Computed values

Compound; Space group; Method; Remark; Result
NiCoS2; P3m1; r²SCAN+rVV10; -; "maximum atomic magnetic moment μ_max 1.41 μB; magnetization 0.00 T; modulus of the electron spin polarization P(E_F) 0.00 %; lowest energy among non-FM spin configurations, referenced to FM -66.9 meV per magnetic atom"
Mn₃MoN₄; P4̄3m; DFT (r2SCAN); -; "maximum atomic magnetic moment μ_max 3.66 μB; magnetization 0.00 T; lowest energy among non-FM spin configurations, referenced to FM -393 meV per magnetic atom"
CuCd₄O₅; C2/m; r²SCAN+U; the magnetic order is undecided; "maximum atomic magnetic moment μ_max 0.66 μB; magnetization 0.09 T; lowest energy among non-FM spin configurations, referenced to FM 0.0 meV per magnetic atom"
Zn2InCrS5; P3m1; r²SCAN+rVV10; -; "maximum atomic magnetic moment μ_max 2.82 μB; magnetization 0.00 T; lowest energy among non-FM spin configurations, referenced to FM -8 meV per magnetic atom"